DFT results

When RbYCuBr6 (space group No. 1) is calculated with r²SCAN+rVV10, the net moment is 0.00 μB per atom. When Cs3LiP2O7 (space group No. 20) is calculated with r²SCAN shifted to the HSE06 gap, the onset of direct absorption at 1 per μm is 7.17 eV, the computed onset above band gap is 0.69 eV, the onset of direct absorption at 10 per μm is 8.07 eV, the direct absorption at 589 nm is 0.00 per μm and the efficiency of an ideal solar cell 0.5 μm thick by direct absorption is 0.0 %. When V(CN2)F (space group No. 63) is calculated with r²SCAN+rVV10, the elastic constant (C44) is 25.6 GPa, the elastic constant (C55) is 37.9 GPa and the elastic constant (C66) is 24.1 GPa. When TlCrSnCl6 (space group No. 149) is calculated with r²SCAN+U+rVV10 shifted to the HSE06 gap, the computed onset above band gap is 0.08 eV, the onset of direct absorption at 10 per μm is 3.59 eV, the direct absorption at 589 nm is 0.00 per μm and the efficiency of an ideal solar cell 0.5 μm thick by direct absorption is 6.5 %. When La3CSb (space group Cmcm) is calculated with r²SCAN+rVV10, the states at the Fermi level is 0.64 per eV per atom. When KH3As4O12 (space group No. 1) is calculated with HSE, the computed band gap is 5.17 eV. We ran r²SCAN on ScMoO4F (space group No. 12) and found that its field gradient Vzz (Sc) is 1.08 ×10²¹ V/m², its field gradient's asymmetry (Sc) is 0.89, its quadrupole coupling size (Sc) is 5.74 MHz, its highest NQR line (Sc) is 1.13 MHz, its field gradient Vzz (Mo) is -1.28 ×10²¹ V/m² and its field gradient's asymmetry (Mo) is 0.51. We ran r²SCAN on ScMg2Zn3 (space group No. 164) and found that its width of hyperbolic range is 0.00 eV and its mean interband ε2 from 800 to 2500 nm is 51. When Ba3InP3 (space group No. 64) is calculated with r²SCAN+rVV10 shifted to the HSE06 gap, the computed onset above band gap is 0.14 eV, the onset of direct absorption at 10 per μm is 2.21 eV, the direct absorption at 589 nm is 8.6 per μm and the efficiency of an ideal solar cell 0.5 μm thick by direct absorption is 28.3 %. We ran r²SCAN on CaSbS3 (space group No. 62) and found that its wavelength (dip in reflectance) is 520 nm and its reflectance (dip in reflectance) is 27 %. When Cm2Ta2O7Cl2 (space group No. 12) is calculated with r²SCAN, the energy of formation is -3.21 eV per atom. We ran r²SCAN+rVV10 on La2AgScTe5 (space group No. 36) and found that its field gradient Vzz (Ag) is 6.48 ×10²¹ V/m², its field gradient's asymmetry (Ag) is 0.08, its field gradient Vzz (Sc) is -1.75 ×10²¹ V/m², its field gradient's asymmetry (Sc) is 0.34, its quadrupole coupling size (Sc) is 9.33 MHz and its highest NQR line (Sc) is 1.98 MHz.